First-principles data

compound & space group & system & functional & result \\
\hline
Bi2TaNbO8 & P2/c & - & r2SCAN & mean atomic volume 16 Å³ per atom \\
C1 O1 Te1 & R3m & - & r2SCAN+D3(BJ) & G_Hill 4.08 GPa; aggregate Young's modulus Y (VRH) 10.07 GPa; C11 9.60 GPa; C12 3.19 GPa; C13 1.50 GPa \\
Al1 Nb4 Ti5 & P4/mmm & - & r2SCAN+SOC & mean atomic volume 17 Å³ per atom \\
BiSbS3 & C2/m & on the lattice of BiSbSe3 & HSE06+D3 & mean nearest-neighbour (NN) spacing 2.511 angstrom; mean first-shell distance ⟨R⟩ for the S site 2.786 angstrom \\